Computed values

| crystal | symmetry | case | functional | remark | result |
|---|---|---|---|---|---|
| Ti3Nb2Al2C3 | R3m, No. 160 | neutral carbon vacancy (site 1 of 3), 40-atom simulation cell | mTASK | - | density of states within about 0.4 eV of the Fermi level 0.344 states/eV per atom |
| Pd5InGe | P4/mmm, No. 123 | silver-on-palladium substitution (12-fold site), 1 in every 20 substituted | GGA-PBEsol | - | density of states within about 0.4 eV of the Fermi level 0.314 states/eV per atom |
| Ti3Ta4SiC4 | P3m1, No. 156 | neutral titanium vacancy (site 2 of 3), 48-atom simulation cell | HSE | - | density of states within about 0.4 eV of the Fermi level 0.371 states/eV per atom |
| ZrTi3Ge2 | Fmm2, No. 42 | - | GGA-PBEsol | - | density of states within about 0.4 eV of the Fermi level 0.709 states/eV per atom; energy of mixing from Zr2Ge and Ti2Ge in the I4/mcm structure 30.11 meV/atom |
| Zr3N2 | Immm, No. 71 | - | GGA-PBEsol | - | density of states within about 0.4 eV of the Fermi level 0.433 states/eV per atom; shear modulus (Hill average) 112.5 GPa; Young's modulus (Hill average) 283.1 GPa; Poisson's ratio (Hill average) 0.258; longitudinal speed of sound in a polycrystal 7.015 km/s; transverse speed of sound in a polycrystal 4.009 km/s |
| SrMg5In6 | Cmmm | - | r²SCAN | - | density of states within about 0.4 eV of the Fermi level 0.374 states/eV per atom |
| V3Pd4 | P6/mmm, No. 191 | - | r2SCAN-L | - | density of states within about 0.4 eV of the Fermi level 0.926 states/eV per atom |
| Zr2RuGa3 | P63/mmc, No. 194 | neutral antisite ruthenium on the zirconium sublattice, 36-atom simulation cell | r2SCAN+SOC | - | density of states within about 0.4 eV of the Fermi level 0.533 states/eV per atom |
| RhPd2Cu9 | P4/mmm, No. 123 | neutral rhodium vacancy, 48-atom simulation cell | r²SCAN | - | density of states within about 0.4 eV of the Fermi level 0.482 states/eV per atom |
| L12 Pt3Ag | Pm-3m, No. 221 | vanadium-on-silver substitution, 1 in every 8 substituted | GGA-PBEsol | - | density of states within about 0.4 eV of the Fermi level 0.905 states/eV per atom |
| BaLaO | P4/nmm, No. 129 | selenium-on-oxygen substitution, 1 in every 8 substituted | HSE03 | doubtful: a reported test of magnetic order or of stability may not show what is said of it | density of states within about 0.4 eV of the Fermi level 0.904 states/eV per atom |
| Be17Ta2 | R-3m | - | WC | - | density of states within about 0.4 eV of the Fermi level 0.174 states/eV per atom |
| beta-molybdenum monoboride | Cmcm, No. 63 | - | MS0 | - | density of states within about 0.4 eV of the Fermi level 0.404 states/eV per atom |
| NbPd14Zn | P4/mmm, No. 123 | lithium-on-palladium substitution (site 1 of 5), 1 in every 28 substituted | r²SCAN | doubtful: the average over energy may be far from the value at the Fermi level itself, and can even change the other way | density of states within about 0.4 eV of the Fermi level 0.896 states/eV per atom |
| NaPt3O4 | Pm-3n | Sn substituting for Pt, 1 in 12 | DFT-LDA | - | density of states within about 0.4 eV of the Fermi level 0.171 states/eV per atom |
| Ca2Pt3PdZn4 | C222 | Ag substituting for Zn (site 2 of 3), 1 in 12 | GGA-PBEsol | doubtful: it relaxed to a cell whose proportions differ from the given one's by over 8% | density of states within about 0.4 eV of the Fermi level 0.290 states/eV per atom |
| Ca3Pd7Ag2 | C2/m, No. 12 | neutral palladium vacancy (6-fold site), 36-atom simulation cell | AM05 | - | density of states within about 0.4 eV of the Fermi level 0.433 states/eV per atom |
| ZrTi2TaN4 | P2/m, No. 10 | fluorine-on-nitrogen substitution (next to 2 Ta, 3 Ti and 1 Zr), 1 in every 16 substituted | BEEF-vdW | - | density of states within about 0.4 eV of the Fermi level 0.406 states/eV per atom |
| LaGa2Al2 | I4/mmm, No. 139 | barium-on-lanthanum substitution, 1 in every 9 substituted | GGA-PBEsol | - | density of states within about 0.4 eV of the Fermi level 0.436 states/eV per atom |
| MoWO3 | R3c, No. 161 | - | HSE | - | density of states within about 0.4 eV of the Fermi level 0.090 states/eV per atom |
| CaCuO2 | P4/mmm | Rh substituting for Cu, 1 in 8 | vdW-DF-C09 | - | density of states within about 0.4 eV of the Fermi level 0.316 states/eV per atom; spin polarisation near the Fermi level -27.20 %; net spin moment of the cell 1.837 μB; largest spin moment on one atom 0.858 μB |
| platinum sesquisulfide (Pt2S3) | R-3m, No. 166 | - | rVV10 | - | density of states within about 0.4 eV of the Fermi level 0.272 states/eV per atom |
| Be17Zr2 | R-3m, No. 166 | neutral beryllium vacancy (10-fold site), 38-atom simulation cell | HSEsol+SOC | - | density of states within about 0.4 eV of the Fermi level 0.153 states/eV per atom |
| YNi2Al3 | P6/mmm | - | DFT-LDA | - | density of states within about 0.4 eV of the Fermi level 0.467 states/eV per atom |
| RuCu2O5 | C2/m, No. 12 | neutral oxygen vacancy (1-fold site), 32-atom simulation cell | GGA-PBEsol | - | density of states within about 0.4 eV of the Fermi level 0.576 states/eV per atom |
| Y4CuZn2Ga | R-3m, No. 166 | magnesium-on-zinc substitution, 1 in every 8 substituted | optPBE-vdW | - | density of states within about 0.4 eV of the Fermi level 0.877 states/eV per atom |
| Li2IrI3Br3 | P1 | - | vdW-DF2 | - | density of states within about 0.4 eV of the Fermi level 0.785 states/eV per atom; energy of mixing from Li2IrBr6 and Li2IrI6 in the P-31m structure -0.72 meV/atom |
| Mo12PtSi3 | Pmmm | - | SOGGA11 | - | density of states within about 0.4 eV of the Fermi level 0.533 states/eV per atom |
| tetragonal VIr | - | silver-on-iridium substitution, 1 in every 16 substituted | r2SCAN+D3(BJ)-ATM | - | density of states within about 0.4 eV of the Fermi level 0.911 states/eV per atom |
| BaPdSn | P213, No. 198 | neutral interstitial hydrogen, 24-atom simulation cell | BLYP | - | density of states within about 0.4 eV of the Fermi level 0.410 states/eV per atom |
| CuAu11Si2 | Cm | far pair | DFT-LDA | - | density of states within about 0.4 eV of the Fermi level 0.293 states/eV per atom |
| manganese aluminum (MnAl) | Pm-3m, No. 221 | tungsten-on-aluminum substitution, with 12.5% tungsten | OFR2 | - | density of states within about 0.4 eV of the Fermi level 0.827 states/eV per atom; spin polarisation near the Fermi level -16.09 %; net spin moment of the cell 21.6 μB; largest spin moment on one atom 2.876 μB |